Calculated properties

r2SCAN gives a Ga atom (bonded to 5 O; 3.59 Å from the defect) at an O vacancy holding one H (charge +1; as H on metal; the missing O was bonded to 1 In, 2 Ga and 1 Zn; nearest metals Zn at 2.0 Å, Ga at 2.2 Å, In at 2.3 Å, Zn at 3.3 Å and Ga at 3.4 Å) in amorphous InGaZnO4 (remark: not checked against measurements; a learned potential made the glass; includes a lasting rearrangement of the glass; without the cell's charged background, about 0.2 eV higher per unit of positive charge; with the core hole its sign may differ) an initial-state gallium 1s core-electron binding energy minus its mean value in the film without defects of -0.07 eV and a Ga 1s binding energy shift in the initial-state approximation, relative to the same atom without the defect of 0.02 eV.
r2SCAN on r2SCAN+rVV10 geometries predicts that an O atom (in CHCl2HfO2; bonded to C and Hf; one of 2 alike) of the adsorbed product of the step O-HfCl3* + HCOOH → O-HfCl2(O2CH)* + HCl (earlier: HfCl4 binds at O-H and loses Cl as HCl) on (101) face of alpha-cristobalite SiO$_{2}$ carrying 4.9 hydroxyls per square nanometre as single silanols (at a coverage of 0.61/nm²) (remark: the product may have lower forms) has a ground-state Bader charge of O of -1.22 e, a Bader charge on O in the core-hole state, including the charge of the hole of -0.69 e, a ΔN$_{Bader}$ of the adsorbate (core-hole state minus ground state, overestimates charge transfer) of 0.14 and a difference between the highest and lowest initial-state O 1s shifts of like atoms of 0.27 eV.